First-principles data

[DFT-LDA] FeNiCu2 intermetallic (P4mm, no. 99), (110) surface plane, 7.1 Å thin film: calculated band gap = 0.00 eV
[HSE06+D3(BJ)] Sb2SSe2 (R3m, no. 160), Br on the S site (Br(S)), 1 out of 7: substitution energy = 0.17 eV